DFT (r2SCAN) predicts that Ca3Si2O6(OH)2·2H2O (Cc, monoclinic) has a pressure coefficient of the band gap dE_g/dP of 71.0 meV/GPa, a theoretical band-gap deformation potential dE_g/d ln V of -5.29 eV, a theoretical volume deformation potential of the minimum direct band gap of -5.46 eV and a bulk modulus of elasticity of 74.4 GPa.
DFT (r2SCAN) predicts that Hg1 O8 Ru1 S2 (P-1, triclinic) has a hole mass 7° off the c-axis of 2.2 mₑ, a hole effective mass at 5° from the a axis of 6.3 mₑ and a hole effective mass at 8° from the normal to the ac plane of 13 mₑ.